Computed values

## free-standing (001)-cut slab of Pbca TiO2 (brookite) containing 5 layers of metal atoms, indexing cell: 9.2 × 5.4 × 5.1 Å, adsorbates: none
r2SCAN+rVV10 results
remark: not checked against measurements
bond length averaged over cation layer 1 as counted from each of the two surfaces: 1.836 Å
bond length averaged over cation layer 2 as counted from each of the two surfaces: 1.915 Å
bond length averaged over cation layer 3 as counted from each of the two surfaces: 1.941 Å

## a-Ga-Zn-O (Ga:Zn = 1:2) containing an H_i defect, two H–Zn bonds (1.64 Å, 1.96 Å), first O neighbour of H at 2.79 Å, defect in the -1 charge state
r2SCAN results
remark: a learned potential made the glass; this method's wavenumbers just missed their lab check
wavenumber of the stiffest harmonic H mode: 1510 1/cm
Bader charge of H: -0.45 e

## a-In–Ga–Zn–O with cation ratio In:Ga:Zn = 3:1:1, In atom (neighbours O at 2.11, 2.12, 2.15, 2.18 and 2.24 Å; nearest metal Ga at 3.00 Å; 2.11 Å from the defect) at an O vacancy (charge +1; the missing O was bonded to 3 In; nearest metals In at 2.0 Å, In at 2.1 Å, In at 2.3 Å, In at 3.3 Å and Ga at 3.6 Å)
r2SCAN results
remark: not checked against measurements; a learned potential made the glass; it may ionize in a larger cell; this method's Ga and In couplings were 30 to 70% too small in two measured radicals; the isotropic part lacks core polarization; this form is never the stable one in HSE06
¹¹⁵In isotropic hyperfine coupling constant: 1093 MHz
principal ¹¹⁵In hyperfine coupling constant of least magnitude: 1059 MHz
¹¹⁵In hyperfine interaction along the principal axis of second-strongest coupling: 1063 MHz
¹¹⁵In hyperfine coupling tensor principal component (largest in magnitude): 1157 MHz

## lone copper adatom on suspended monolayer 1H-WSe2 with one oxygen dopant replacing an Se atom of the upper face
HSE06+rVV10 on r2SCAN+rVV10 geometries results
remark: not checked against measurements
top-to-bottom penetration barrier (Eb) from the as-landed adsorbed state: 2.68 eV
Ea for penetration of the sheet from below, from the landing site: 2.65 eV

## gaseous CoH(CO)2⁻, anion of: dicarbonylhydridocobalt
ωB97M-V//ωB97X-D3(BJ) results
ground-state multiplicity: 2

## ZnO, Si_Zn center, +2 charge state, 1 × 10²⁰ defects per cm³, excluding phonon scattering by free carriers
r2SCAN + T-matrix and Boltzmann transport results
remark: this method missed its lab check on dopants that give free carriers; the defect's scattering is probably a little low; the longest shear waves are probably too slow
mean defect scattering rate of 0.5 THz phonons: 0.025 ns⁻¹
mean defect scattering rate of 1 THz phonons: 0.39 ns⁻¹

## gaseous SiMe(NC4H8), name: methyl(pyrrolidino)silicon
CCSD(T)//ωB97X-D3(BJ) results
remark: not checked against measurements
vertical ionization potential: 7.89 eV
AIE: 7.49 eV

## pair of neutral V and La atoms in vacuum, lowest electronic state found, relative to the separated-atom limit
scalar-relativistic PBE0 results
remark: not checked against measurements
two-body interaction energy at 2.2 Å separation: -1.587 eV

## GaSe monolayer, free-standing, with one top-side Se point vacancy and one In atom, at its adsorption site for approach from above, sheet supercell of 63 atoms
r2SCAN+rVV10 results
highest occupied level relative to vacuum on the atom side: -4.90 eV
LUMO energy relative to the vacuum level on the atom's side: -4.21 eV

## the reaction CH2C(CH)C(CH2)CH2* → CH2C(C)C(CH2)CH2* + H* on Al-terminated RuAl(100)
harmonic transition-state theory on r2SCAN+rVV10//rev-vdW-DF2 results
remark: the same calculation in rev-vdW-DF2 missed its lab check on barriers
log₁₀ of the forward rate constant kf (s⁻¹) at 200 °C: 2.6
log₁₀ of the forward rate constant kf (s⁻¹) at 300 °C: 4.5
log₁₀ of the forward rate constant kf (s⁻¹) at 400 °C: 5.9
log10 of the site-normalized backward rate constant in s⁻¹ at unit coverages, 300 °C: 8.4

## Mg(EtCp)2 adsorbed on bare Cu(111), coverage 0.67 per nm², intact
rev-vdW-DF2 results
remark: the same calculation in r2SCAN+rVV10 missed its lab check; at best metastable, as a reacted form is lower in r2SCAN+rVV10
ΔE_ads (negative means binding): -0.94 eV

## elementary step *IrCl(CO)3 + *H → *Ir(CO)3 + *HCl on the Si-terminated (011) surface of IrSi (b < a < c setting)
harmonic transition-state theory on optB88-vdW//rev-vdW-DF2 results
remark: the same calculation in rev-vdW-DF2 missed its lab check on barriers; the barrier may be too low, as DFT didn't follow the whole path; a much lower path may exist
log10 of the forward rate constant in s⁻¹ at 200 °C, per site at unit coverages: 0.2
log10 of the forward rate constant in s⁻¹ at 300 °C, per site at unit coverages: 2.6
log10 of the forward rate constant in s⁻¹ at 400 °C, per site at unit coverages: 4.2
log10 of the site-normalized backward rate constant in s⁻¹ at unit coverages, 300 °C: 7.9

## diamond cubic Si [Fd-3m], interstitial H next to interstitial O, charge -1, Cs symmetry, local vibrational mode: the 3rd highest of 5, a bend or wag of H across its bond to Si
r2SCAN results
remark: less sure, as it changed much in a smaller cell
ω_harm: 823 1/cm
harmonic LVM frequency ω after D-for-H substitution at the defect: 593 1/cm

## Si2ON2 [Cmc21], interstitial Mn, with the pure elements as reservoirs
r2SCAN with HSE06 band edges results
remark: a lower state may be missing; an unsure finite-size correction; not checked against measurements
formation energy ΔEf with the Fermi level at the center of the bandgap: 2.70 eV
equilibrium charge state for a mid-gap Fermi level: 2 e

## Al(N(CH3)2)3 adsorbed on Al-terminated θ-CuAl2(001)
detailed balance with unit sticking on rev-vdW-DF2 results
remark: this method missed its lab check on binding energies
log10(k_des/s⁻¹) at 200 °C: -8.6
log10(k_des/s⁻¹) at 300 °C: -3.8
log10(k_des/s⁻¹) at 400 °C: -0.4

## bond scission of adsorbed SiH2Cl that gives SiH2* and Cl* on nickel (111)
optB88-vdW//rev-vdW-DF2 results
remark: the same calculation in rev-vdW-DF2 missed its lab check
reaction barrier measured from the adsorbed reactant: 0.22 eV

## V_O with 2 added H near the a-Al2O3/a-InGaZnO4 interface, at a depth of 0.7 Å in amorphous InGaZnO4 from interface 2
HISS results
remark: one site in one model; a lower structure may be missing; the passivant doesn't stay bonded at the defect; an unsure charge correction; its depth differs with its charge; not checked against measurements
binding energy of 2 H relative to free atoms (positive = bound), with the Fermi level at the valence band maximum of amorphous InGaZnO4: 12.60 eV
Eb relative to 2 free H atoms (positive if bound), EF at midgap of a-InGaZnO4: 9.05 eV

## OH-terminated amorphous Al2O3 (7.2 OH nm⁻²), WCl5 adsorbed on a full inhibitor layer of acetylacetone (enol) (bound by Hacac + OH* → C5H7O2* + H2O; 3.6 per nm²), 1.11 nm² supercell
transition-state theory on HSE06-D3(BJ)//r2SCAN+rVV10 results
remark: not checked against measurements; one patch of a glass that a learned potential made; the slab has a lower form; with estimated vibrations
Arrhenius activation energy of molecular desorption at 400 °C: 0.59 eV
log10 of the rate coefficient for molecular desorption in s⁻¹ at 250 °C: 10.9
log10 of the rate coefficient for molecular desorption in s⁻¹ at 400 °C: 12.2
log10 of the rate coefficient for molecular desorption in s⁻¹ at 550 °C: 13.0

## gaseous Si(NH2)(OMe), name: amido(methoxo)silicon
binary-encounter-Bethe (BEB) theory on Hartree-Fock orbitals with an ωB97M-V threshold results
remark: not checked against measurements
peak electron-impact TICS: 9.90 Å²
position of the maximum in the electron ionisation cross-section: 75 eV

## reaction RhH(PF3)4(g) + SiH3N(CH3)2(g) → RhSi(s) + 4 PF3(g) + CH3NCH2(g) + 5/2 H2(g)
r2SCAN+rVV10//rev-vdW-DF2 results
remark: this method missed its lab check, putting depositions too far uphill
ZPE-uncorrected reaction energy (electronic energies only): 2.54 eV
free energy of reaction, ΔGr, at 200 °C and a partial pressure of 1 bar for each gas: -1.63 eV
free energy of reaction, ΔGr, at 300 °C and a partial pressure of 1 bar for each gas: -2.40 eV
free energy of reaction, ΔGr, at 400 °C and a partial pressure of 1 bar for each gas: -3.15 eV

## a-In–Ga–Zn–O with cation ratio In:Ga:Zn = 4:1:1, O atom (neighbours Ga at 1.82 Å (which has 4 O), In at 2.11 Å (6 O), In at 2.34 Å (6 O)), pristine structure from quench run 3, 1 eV line broadening, absolute energy scale set by the measured peak of ZnO
LAK with a full core hole on r2SCAN geometries results
remark: not checked against measurements; a learned potential made the glass
X-ray absorption cross-section σ at O K-edge peak 1 of 3: 0.78 Mb
O K-edge XAS intensity at the top of peak 2 of 3 (as a cross section): 0.86 Mb
O K-edge absorption cross section at the 3rd of 3 peaks: 0.36 Mb

## electron-impact ion-pair formation from gas-phase AlCl(NCO) yielding AlCl⁺ and NCO⁻
B2GP-PLYP-D3(BJ)//ωB97X-D3(BJ) results
remark: not checked against measurements
minimum energy thermochemically required for the reaction at 0 K: 8.83 eV

## cubic perovskite BaNbO3 [Pm-3m], r2SCAN structure
LAK + Boltzmann transport with a constant mean free path results
remark: not checked against measurements
transverse orbital magnetoresistance Δρ/ρ at Bλ = 100 T nm (averaged over three axes): 0.43 %
transverse orbital magnetoresistance Δρ/ρ at Bλ = 1000 T nm (averaged over three axes): 13 %
longitudinal orbital MR (three-axis average, field × mean free path = 100 T nm): 0.17 %
longitudinal orbital MR (three-axis average, field × mean free path = 1000 T nm): 2.3 %

## reaction Ru(chd)* → Ru* + chd* on Ru/Si-terminated CsCl-type RuSi(110), chd: 1,3-cyclohexadiene
r2SCAN+rVV10//rev-vdW-DF2 results
remark: the same calculation in rev-vdW-DF2 missed its lab check; only an estimate, as no saddle converged
reaction barrier measured from the adsorbed reactant: 2.05 eV

## SiOCH, modeled as methylated amorphous SiO2 with 2.8 Si-CH3 and 1.4 OH per nm², reaction O-H* + Ru(cymene)(chd) → O-Ru(cymene)(chd·H)* (Ru(cymene)(chd) = (1,3-cyclohexadiene)(p-cymene)ruthenium) at a full inhibitor layer of acetic acid (bound by AcOH + OH* → C2H3O2* + H2O; 0.7 per nm²), 1.45 nm² supercell
r2SCAN+rVV10 results
remark: not checked against measurements; one patch of a glass that a learned potential made; the slab may have a lower form
ΔE_rxn (separated reactants → adsorbed products): -0.26 eV

## InGaZnO4 in the amorphous phase, O atom (bonded to 4 Zn; 3.18 Å from the defect) at an O vacancy (charge 0; the missing O was bonded to 2 In and 2 Zn; nearest metals In at 1.7 Å, Zn at 1.8 Å, In at 2.4 Å, Ga at 3.0 Å and Zn at 3.5 Å)
HSE06 on r2SCAN geometries results
remark: such values missed their lab check; a learned potential made the glass; includes a lasting rearrangement of the glass
¹⁷O C_Q: 2.56 MHz

## wz-AlN:Mg,Zr with 16.7% Mg and 16.7% Zr as percentages of all cation sites, (0001) film, equibiaxial strain -3%, one SQS realization, cell contents Al32Mg8Zr8N48
r2SCAN+rVV10 results
average effective coordination number of N: 3.8
mean bond length of nitrogen atoms: 1.920 Å

## gas-phase dissociative electron attachment e⁻ + BCl2(OEt) → BCl(OEt) + Cl⁻
PBE0-D3(BJ)//ωB97X-D3(BJ) results
remark: not checked against measurements
minimum energy thermochemically required for the reaction at 0 K: 1.55 eV

## D022 Al3Ti, D0_22 structure
LAK results
remark: not checked against measurements
Fermi surface area (both spin channels included): 21.4 Å⁻²
Fermi velocity averaged over the Fermi surface: 5.92 ×10⁵ m/s
DOS at EF: 0.381 states/(eV atom)

## Ge replacing one Ni atom in the topmost atomic layer of the Ni-terminated (100) surface of δ-Ni2Si, c > a > b cell setting
RPBE on rescaled rev-vdW-DF2 geometries results
remark: the same calculation in rev-vdW-DF2 missed its lab check on pure metals
segregation energy ΔE_seg referenced to a like site 4.4 Å beneath the surface (negative values favour this site): -2.41 eV

## La on the Hf sublattice at the 180° domain boundary on (010) in polar orthorhombic Hf0.5Zr0.5O2 (Pca2_1, No. 29), wall preserving the tetragonal pattern and polar-layer registry, alternating cation layers stacked along c, defect of charge -1 at (0, 0, 0) in the nonpolar parent cell, one per 53 Å² of wall, oxygen shifting only within its metal tetrahedron as the wall advances
HSE06 on r2SCAN+rVV10 geometries results
remark: not checked against measurements; the wall slides freely from some places; a well on the path isn't counted; uncorrected for its images' field, which can attract the wall
overall activation energy for the domain wall to cross the defect, easier direction: 0.330 eV
maximum cumulative energy rise as the domain wall passes the defect, harder direction: 0.483 eV

## intermediate in the aqueous cleavage of the Si-H bond of Si(OSiH3)3-H (a cluster model of silicon's native oxide) by NH3, 3 further explicit waters, etchant at 1 mol/L, associative path; at this point: adduct
B3LYP-D4/C-PCM results
internuclear distance of the scissile Si–H bond to the leaving group: 1.494 Å
interatomic distance between Si and N in the new bond: 1.999 Å
new bond–leaving group bond angle: 87 °